Computed values

## O vacancy with added F near the amorphous Al2O3/amorphous SiO2 interface, distance from interface 2 into the amorphous Al2O3: 0.5 Å
r2SCAN meta-GGA results
remark: one site in one model; includes a wider rearrangement of the stack; a lower structure may be missing; not checked against measurements
binding energy (positive if bound) relative to interstitial F 5.1 Å into the amorphous Al2O3, Fermi level at the VBM of amorphous Al2O3: 1.79 eV
binding energy (positive if bound) relative to interstitial F 5.1 Å into the amorphous Al2O3, Fermi level at mid-gap of amorphous Al2O3: 1.79 eV